GGA-PBE gives AlB2N3 (Cm, #8) (-1% [001] uniaxial strain) (remark: without LO-TO splitting) a highest optical phonon frequency at Γ of 1289 cm^-1. GFN1-xTB (tight binding) predicts that Sn3Si5 (P3m1) (remark: without LO-TO splitting) has a highest optical phonon frequency at Γ of 485 cm^-1. Tersoff (force field) predicts that Ge2Si (C2/m, #12) (ε_biax = -0.5% in the (001) plane) (remark: without LO-TO splitting) has a highest optical phonon frequency at Γ of 504 cm^-1. Stillinger-Weber (force field) predicts that Hg5SeTe4 (R3m, #160) (remark: without LO-TO splitting) has a highest optical phonon frequency at Γ of 201 cm^-1. SevenNet-0 (machine-learned potential) predicts that Hf2NbGeO8 (C2/m) (remark: without LO-TO splitting) has a highest optical phonon frequency at Γ of 616 cm^-1. GGA-PBEsol predicts that ThZn2 (P6/mmm, #191) (remark: without LO-TO splitting) has a highest optical phonon frequency at Γ of 195 cm^-1. PBE+D3(BJ) predicts that TaWS4 (P-6m2) (remark: without LO-TO splitting) has a highest optical phonon frequency at Γ of 417 cm^-1. MACE-MPA-0 (machine-learned potential) predicts that Sc2InGaO6 (R3, #146) (remark: without LO-TO splitting) has a highest optical phonon frequency at Γ of 617 cm^-1.